Task: estimate the HSE06 result for the (11-20) surface of Ti2Au2C (R-3m) (10.6 Å film).
Answer: calculated bandgap energy 0.00 eV

Q: What does HISS give for a (0001) slab of intermetallic MgPd₄Sn₂ (R-3m) (7.2 Å thick layer)?
A: The calculated bandgap energy is 0.00 eV.